Within r2SCAN, PdCa$_2$Si (P2$_1$/m, No. 11) is found to have an elastic constant (C44) of 14.3 GPa, an elastic constant (C55) of 21.8 GPa, an elastic constant (C66) of 15.6 GPa, an elastic constant (C15) of 2.8 GPa, an elastic constant (C25) of -12.9 GPa and an elastic constant (C35) of -5.7 GPa.

Within r2SCAN+rVV10, K3CePm2Se6 (C2/m) is found to have a mean Bader basin volume (K) of 21.5 Å³, a mean Bader basin volume (Ce) of 21.4 Å³, a mean Bader basin volume (Pm) of 19.5 Å³ and a mean Bader basin volume (Se) of 40.0 Å³.

Within r2SCAN+rVV10, the 237Np Mössbauer spectrum of Tl2MnNp2Se6 (C2/m) is found to have an isomer shift against NpAl2 (Np) of -1 mm/s.

YV6Ge6 (Immm) was studied in r2SCAN, where its volume equals 15.3 Å³/atom.

AuCoLa$_2$ (Amm2, No. 38) was studied in r2SCAN, where its states at Fermi level with spin-orbit coupling equals 0.64 per eV per atom.

Within r2SCAN, MgCa$_2$F$_6$ (P4$_2$/mnm, No. 136) is found to have an electron mass (in the ab plane) of 0.60 m_e and an electron mass (along c) of 0.61 m_e.

monoclinic AuSn<sub>4</sub>Te<sub>2</sub>Se (P2/m, monoclinic) was studied in r2SCAN+rVV10, where its mean Bader basin volume (Au) equals 27.1 Å³, its mean Bader basin volume (Sn) equals 23.3 Å³, its mean Bader basin volume (Te) equals 34.9 Å³ and its mean Bader basin volume (Se) equals 28.2 Å³.

Within r2SCAN, SnCaBa (P6$_3$mc, No. 186) is found to have a field gradient Vzz (Ba) of 0.61 ×10²¹ V/m², a field gradient's asymmetry (Ba) of 0.00, a quadrupole coupling size (Ba) of 3.46 MHz, a highest NQR line (Ba) of 1.73 MHz, a field gradient Vzz (Ca) of 3.02 ×10²¹ V/m² and a field gradient's asymmetry (Ca) of 0.00.